Computed values

| crystal | space group | case | functional | remark | result |
|---|---|---|---|---|---|
| SiGe7 | No. 8 | - | DFT-r2SCAN | - | mean distance from Si to its 4 nearest neighbours 2.416 Å; mean distance from Ge to its 4 nearest neighbours 2.445 Å |
| Co2GeSi | No. 4 | (001)-oriented surface, 9.0 Å film | DFT (LDA) | - | surface energy 2.46 J/m2 |
| Ta5VN6 (tantalum vanadium nitride) | No. 174 | - | DFT (LDA) | - | formation energy -1.52 eV/atom |
| ZrTiSi2 | - | (100) film, about 7 Å thick (on the ordered crystal's own axes) | DFT-r2SCAN | - | density of states within about 0.2 eV of the Fermi level 0.534 states/eV per atom |
| Pt3S3TeSe2 | - | nanosheet | DFT-PBEsol | doubtful: it includes the strain energy of another functional's geometry | energy of mixing from PtSSe and PtSTe as such sheets -2.972 meV/atom |
| GeSb2SeTe3 | - | nanosheet | PBE0@PBE | doubtful | electron affinity 4.74 eV |
| IrAgTe4 (iridium silver telluride) | No. 14 | (010)-oriented surface, 6.6 Å film | DFT-PBEsol | - | surface energy 0.46 J/m2 |
| Hf3ZrSe8 (hafnium zirconium selenide) | - | nanosheet | DFT-PBE | - | ionization energy 5.59 eV |